When the gas-phase reaction AsH → As + H is calculated with ωB97M(2)//PBE0-D3(BJ), the BDE at 298 K is 270.5 kJ/mol. We ran ωB97M-V//ωB97X-D3(BJ) on the reactant complex of the gas-phase reaction CH3C(O)OH + Si(OCH3)(OSiH3)3 → CH3OH + Si(OSiH3)3(OC(O)(CH3)) (singlet; second reactant: a molecular model of a methoxy group; surface modeled: silica) (remark: not checked against measurements) and found that its H(298 K) − ΣH(free reactants, 298 K) is -46.4 kJ/mol. We ran HSE06 on r²SCAN geometries on a Ga atom (neighbours O at 1.82, 1.83, 1.83 and 1.90 Å; nearest metal Zn at 2.97 Å; 4.44 Å from the defect) at an O vacancy (charge +1; the missing O was bonded to 1 In and 3 Zn; nearest metals In at 1.6 Å, Zn at 1.9 Å, Zn at 2.3 Å, Zn at 2.4 Å and Ga at 3.6 Å) in amorphous InGaZnO4 (cooled at 270 K/ps) (remark: not checked against measurements; a learned potential made the glass; this method's Ga and In couplings were 30 to 70% too small in two measured radicals; the isotropic part lacks core polarization; this form is never the stable one in HSE06) and found that its ⁶⁹Ga Fermi-contact hyperfine constant is 68.2 MHz, its principal value of A(⁶⁹Ga) with the smallest magnitude is 63.1 MHz, its gallium-69 principal hyperfine parameter A of intermediate magnitude is 63.2 MHz and its largest-magnitude principal value of the ⁶⁹Ga hyperfine tensor is 78.4 MHz. We ran LAK on r²SCAN geometries on an O atom (bonded to 4 In; 3.98 Å from the defect) at interstitial H (charge -1; as H on metal; nearest metals Ga at 1.7 Å, In at 1.8 Å, Zn at 2.7 Å, In at 3.2 Å and In at 3.3 Å) in a-In–Ga–Zn–O with cation ratio In:Ga:Zn = 3:1:1 (remark: such values missed their lab check; a learned potential made the glass; usually not the lowest form at this charge; the sign means little, as η is near 1) and found that its NQCC C_Q for ¹⁷O is 1.71 MHz. We ran r²SCAN-D4/SMD//B3LYP-D4 with no outer waters on the aqueous conversion of [Sb(OH)(H2O)4]²⁺ (distorted square pyramidal, singlet) to [Sb(OH)(H2O)5]²⁺ (pentagonal pyramidal, singlet) (mass-balanced with liquid-phase water) (remark: not checked against measurements) and found that its standard Gibbs energy difference (products − reactants) at 25 °C is -3.9 kJ/mol. When the gas-phase protolysis Pt(CH3)2(CO)2 + HCl → Pt(CH3)Cl(CO)2 + CH4 is calculated with transition-state theory with Eckart tunneling on PW6B95-D3(BJ)//ωB97X-D3(BJ) (remark: the same calculation in ωB97M-V missed its lab check on rates), the base-10 logarithm of the limiting high-pressure rate constant k∞ in cm³ molecule⁻¹ s⁻¹ at 100 °C is -25.3, the base-10 logarithm of the limiting high-pressure rate constant k∞ in cm³ molecule⁻¹ s⁻¹ at 200 °C is -22.8, the base-10 logarithm of the limiting high-pressure rate constant k∞ in cm³ molecule⁻¹ s⁻¹ at 300 °C is -21.1 and the base-10 logarithm of the limiting high-pressure rate constant k∞ in cm³ molecule⁻¹ s⁻¹ at 400 °C is -19.9. We ran PBEsol ΔSCF on r²SCAN+rVV10 geometries on a C atom (in C9H24HfN3; bonded to 2 H, N and C; one of 3 alike) of the adsorbed product of the step Hf(NEtMe)4 → Hf(NEtMe)3* + NEtMe* on clean Ge(100)-p(2×2) with buckled dimers (at a coverage of 0.78/nm²) (remark: its lab check passed, but had no case like this; the product may have lower forms) and found that its C 1s core-electron binding energy (CEBE) from the adsorbate-free substrate's vacuum level on a scale anchored to one measured line is 290.70 eV. When the gas-phase reaction SiCl2I2 → SiCl2 + I2 is calculated with CCSD(T)//PBE0-D3(BJ) (remark: the same calculation in ωB97M-V missed its lab check on main-group barriers), the transition-state enthalpy relative to reactants at 298 K, one step is 322.9 kJ/mol. We ran DFT-r2SCAN on polar Pca2₁ HfO2 containing Y on 6.25% of cation sites together with compensating O-site vacancies on 1.56% of O sites ((111) film, equibiaxial strain -3%, one SQS realization, cell contents Hf30Y2O63) (remark: not checked against measurements) and found that its lattice parameter a is 5.187 Å, its unit-cell dimension along the b axis is 4.997 Å and its c is 5.056 Å. When a vacancy of N in Si2N2O in Cmc21 (net spin 0 μB at charge +1 and 1 μB at charge 0) is calculated with DFT-r2SCAN (remark: the same atoms are lower as another defect; such energies were too low in their lab check), the Eem for electron capture at q = +1 (vertical, if radiative) is 1.86 eV, the vertical photoionization energy for electron emission from charge state 0 is 4.56 eV, the vertical luminescence energy for valence-band hole capture, initial defect charge 0 is 1.06 eV and the vertical absorption energy for exciting a valence band electron to the defect at charge +1 is 3.77 eV. When Ta on Si's site in alpha-Si3N4 in P31c (on the 6c site with 4 N neighbours at a mean 1.74 Å) is calculated with r²SCAN with HSE06 band edges (remark: spin-orbit coupling matters here, and is left out; less sure for a partly filled d or f shell; an unsure finite-size correction; the host's gap may be too narrow; this method missed its lab check), the (1−/3−) charge transition level above the VBM is 5.40 eV and the (1−/3−) charge transition level below the CBM is 0.73 eV. When [Ca(C5H7O2)(H2O)5]+ in water (pentagonal bipyramidal, singlet, ligand bound by 2 carbonyl O; ligand, in any protonation state: acetylacetonate) is calculated with ωB97M-V/SMD//B3LYP-D4 with 12 explicit outer waters, the sum of IAO charges on the outer-shell water molecules is 0.25 e. We ran r²SCAN+rVV10 on a loss peak (mostly the O-H stretch of OH bonded to Hf) in the infrared difference spectrum (after less before, reacting groups only, field normal to the surface, 20 cm-1 line width) of the step O-H* + WF6 → O-WF5* + HF on hydroxylated monoclinic HfO2(-111) slab carrying 2.3 bridging and 2.3 terminal OH groups per square nanometer (1.3 nm² surface cell) (remark: not checked against measurements; the product may have lower forms) and found that its IR int. loss (normalized per cell, height-matched single line) is 13 km/mol. When the 90° Shockley partial in AlP in F-43m (Burgers vector 1/6⟨112⟩, line along ⟨110⟩, glide plane (111), core structure: glide set, with the double-period reconstruction, dipole array with cores 19 Å apart) is calculated with dielectric-dependent r²SCAN hybrid on r²SCAN geometries (remark: the same calculation in HSE06 missed its lab check), the E_HOMO − E_VBM(bulk) over both dislocation cores, with bulk Eg = 2.58 eV is 1.17 eV and the lowest unoccupied level relative to the bulk VBM (over both cores, bulk band gap 2.58 eV) is 2.44 eV. We ran rev-vdW-DF2 on Ag_W in free-standing monolayer 2H-WS2 (remark: such values missed their lab check) and found that its (1+/0) charge transition level above the VBM is 0.25 eV, its (1+/0) charge transition level below the CBM is 1.62 eV, its (+1/0) transition level referenced to vacuum is -5.68 eV, its (0/1−) charge transition level above the VBM is 1.19 eV, its (0/1−) charge transition level below the CBM is 0.68 eV and its (0/-1) transition level referenced to vacuum is -4.74 eV. When a layer of atomic N on the Al-terminated RuAl(100) surface (N areal density 5.6 atoms nm⁻²) is calculated with RPBE on rescaled rev-vdW-DF2 geometries (remark: the same calculation in rev-vdW-DF2 missed its lab check on pure metals), the mean adsorption energy per N atom (N taken from gaseous NH3 minus 3/2 H2, negative if exothermic) is 0.63 eV. We ran transition-state theory on HSE06-D3(BJ)//r²SCAN+rVV10 on the reaction SiMe3(NMe2) → SiMe3* + NMe2* (SiMe3(NMe2) = (dimethylamino)trimethylsilane) on a-WO3 surface (4.1 OH nm⁻²) representing the native oxide of tungsten (1.46 nm² surface unit cell, gas-phase pressure of 10 Pa) (remark: r2SCAN+rVV10 missed its lab check on sticking probabilities; one patch of a glass that a learned potential made; the product can fall back, so it assumes a further step that takes 1 s; with estimated vibrations) and found that its log10 of the site-normalised net rate (s⁻¹) at 150 °C, parallel reactions not considered is -4.4, its log10 of the site-normalised net rate (s⁻¹) at 250 °C, parallel reactions not considered is -5.2, its log10 of the site-normalised net rate (s⁻¹) at 350 °C, parallel reactions not considered is -6.6 and its log10 of the site-normalised net rate (s⁻¹) at 450 °C, parallel reactions not considered is -7.7. When the oxidation of the Si–H bond in the SiGe cluster model Si(GeH3)F2–H by H2O2 in aqueous solution (microsolvated by 3 additional H2O, c(etchant) = 1 mol/L, oxidation in multiple steps) is calculated with r²SCAN-D4/SMD//B3LYP-D4 (remark: this method missed its lab check; the change with temperature is unreliable), the log10 of the per-bond transition state theory rate in s⁻¹ at 80 °C in 1 M etchant is 6.6. When Ag on Al's site in α-Al2O3 in R-3c is calculated with DFT-HSE06, the zero-phonon line (ZPL) for electron capture at q = -1 is 4.40 eV, the reorganization energy for electron capture by the q = -1 defect is 1.48 eV, the average phonon energy ⟨ħω⟩ for electron trapping at a defect of charge -1 is 78 meV, the lower-bound Huang-Rhys factor for capture of an electron by the defect with charge -1 is 19.0, the classical barrier for nonradiative electron capture in the -1 charge state is 1.44 eV and the photoluminescence peak energy for radiative recombination of a conduction-band electron with the defect in charge state -1 is 2.92 eV. We ran B3LYP-D4/C-PCM on the Si–Sn oxidation reaction between HO2⁻ and the Si(OH)3–SnH3 molecular cluster model of SiGeSn in aqueous solution (microsolvated by 3 additional H2O, c(etchant) = 1 mol/L, oxidation in multiple steps) (remark: this method missed its lab check) and found that its free energy difference at 25 °C between the two points that fix the ωB97M-V barrier (upper minus lower) is 52.4 kJ/mol. When a Ga_{Hf} center in monoclinic HfZrO4 (HZO) in Pc (polar orthorhombic phase, Hf and Zr in alternate (001) planes, charge 0, spin 1/2, about C1 symmetry, nucleus: Ga with 6 O at 1.98 to 2.05 Å, part of the defect, 2.03 Å from the atom with the most spin) is calculated with r²SCAN on HSE06 geometries (remark: a lower, rearranged state exists), the ⁶⁹Ga quadrupole coupling constant is 11.9 MHz and the Voronoi spin population of the atom is -0.009 electrons. We ran DFT-r2SCAN on a C_{Sc} center in monoclinic Al7ScN8 in Cm (ordered alloy) and found that its distance between C and its nearest neighbor N in the +1 charge state is 1.57 Å, its C dopant offset from the lattice site at q = +1 is 0.06 Å, its distance between C and its nearest neighbor N in the 0 charge state is 1.48 Å, its C dopant offset from the lattice site at q = 0 is 0.63 Å, its distance between C and its nearest neighbor N in the -1 charge state is 1.57 Å and its C dopant offset from the lattice site at q = -1 is 0.99 Å. We ran B3LYP-D4/C-PCM on the first transition state in the aqueous oxidation of the Si-Si bond of Si(SiH3)(OH)2-SiH3 (a cluster model of silicon) by H2O2 with H3O⁺ (3 further explicit waters, etchant at 1 mol/L, its parts already together, multistep oxidation; at this point: Si-O forms and H transfer) and found that its Si(central)–Si(leaving) bond length is 2.352 Å, its magnitude of the imaginary frequency ν‡ is 399 cm⁻¹, its Si-O distance (forming bond) is 1.934 Å and its angle of the bond being formed to the leaving-group bond is 91 degrees. We ran scalar-relativistic r²SCAN on an isolated Mo⁰–Xe⁰ atom pair (spin treatment: unrestricted, state: lowest found) and found that its 2M_S at R = 0.8 Å is 2, its 2M_S at R = 0.9 Å is 2, its 2M_S at R = 1 Å is 2, its 2M_S at R = 1.1 Å is 2, its 2M_S at R = 1.2 Å is 2 and its 2M_S at R = 1.3 Å is 4.